DFT results

At the TASK level, C_O with added F near the a-SiO<sub>2</sub>/a-InGaZnO<sub>4</sub> interface (z = 4.0 Å into amorphous InGaZnO<sub>4</sub>, with z = 0 at interface 1) (remark: one site in one model; the glass itself may hold the carrier; includes a wider rearrangement of the stack; an unsure charge correction; the same calculation in HSE06 missed its lab check) shows a (+5/+3) charge transition level above the VBM of amorphous InGaZnO<sub>4</sub> of 2.31 eV.